{"formula": "TiV2Ru", "sg": "F-43m", "case": "(110) surface, 10.6 Å film", "xc": "r²SCAN+SOC", "workfunction [eV]": 4.51}
{"formula": "hexagonal SrLa2Cu6", "sg": "P6/mmm", "case": "(10-10) face, slab thickness = 6.4 Å", "xc": "HSEsol", "workfunction [eV]": 3.26}
{"formula": "orthorhombic TiGe", "sg": "Cmcm", "case": "(001) face, slab thickness = 16.5 Å", "xc": "r²SCAN+SOC", "workfunction [eV]": 3.96}
{"formula": "hexagonal PdAu3", "sg": "P6_3/mmc", "case": "(10-10) face, slab thickness = 9.8 Å", "xc": "AM05", "workfunction [eV]": 5.25}
{"formula": "PtAg5", "case": "(10-10) slab, ~13 Å slab cut parallel to {11-20} of the hexagonal parent structure, with Cu occupying the outermost Ag sites", "xc": "hybrid DFT (HSE06)", "remark": "doubtful", "workfunction [eV]": 4.43}
{"formula": "monoclinic W6Ag", "sg": "C2/m", "case": "(001) face, slab thickness = 10.5 Å", "xc": "DFT (PBEsol)", "workfunction [eV]": 4.29}
{"formula": "AuCu2SiS4", "sg": "I-42m", "case": "(100) surface, 10.7 Å film", "xc": "r²SCAN+SOC", "workfunction [eV]": 6.23}
{"formula": "tetragonal Ti3Te2", "sg": "I4/mmm", "case": "nanosheet, 3L", "xc": "rVV10", "workfunction [eV]": 4.25}